Computed values

Compound; Symmetry; System; Method; Calculated band gap [eV]; measured
trigonal CsRbLiInH₆; P3m1; +1.6% biaxial strain in the (0001) plane, other dimensions held; HSE06; 2.5; -
D022 vanadium trialuminide; -; +1% biaxial strain in the (110) plane, other dimensions held; WC; 0.0; -
Ta3NbRu2; Amm2; -; rev-vdW-DF2; 0.0; -
orthorhombic YPb; Cmcm; -; LDA; 0.0; -
cubic CrFeCoPb; F-43m; on the lattice of CrFeCoGe; SCAN; 0.0; -
monoclinic Ba₂Sc₂O₅; C2/m; on the lattice of Ba2In2O5; DD-RSH-CAM; 6.7; -
orthorhombic IrAl₂; Immm; on the lattice of NiAl2; PBEsol; 0.0; -
Ti4TaCu3; P4/mmm; -; r²SCAN+rVV10; 0.0; -
MgHgTe2; P3m1; at 3 GPa; HSEsol; 1.1; -
orthorhombic ordered Ti₀.₅Hf₀.₅WN₂; Pmm2; -; PBEsol; 0.0; -
rock-salt MgSe; Fm-3m; at 4.5 GPa; GLLB-SC; 4.0; MgSe (zinc blende, F-43m) at ambient pressure: band gap = 4.05 eV (300 K)
monoclinic SrPb₅Te₆; C2/m; on the lattice of SrSn5Te6; rev-vdW-DF2; 1.0; -
tetragonal lithium strontium orthosilicate (Li₂SrSiO₄); I-42m; -; LDA; 5.4; -
Ca6Se3S2; C2/m; -; r²SCAN+D4; 0.4; -
tetragonal Sb₄AlP₄As; I-4m2; on the lattice of In4AlP4As; HSE06; 0.0; -
cubic Sn₂C; Fm-3m; -; MS2; 0.0; -
monoclinic Mg₄GeS₂O₃; Cm; -; r2SCAN; 2.5; -
Pb3ZnSTe3; Amm2; -; optB86b-vdW; 0.8; -
orthorhombic YSc₂InN₄; Pmm2; -1% biaxial strain in the (010) plane; SCAN0; 2.9; -
trigonal K₂CdSnBi₂; P3m1; on the lattice of K2PbSnBi2; HSE06; 0.0; -
tetragonal Ag₂Cu; P4/mmm; -; HSE06; 0.0; -
triclinic AlBrI₂; P-1; -; LDA+SOC; 2.9; -
tetragonal Ba₂CaScSb₂; P-4m2; -; WC; 0.0; -
BaZrP2; R-3m; -; vdW-DF-C09; 0.0; -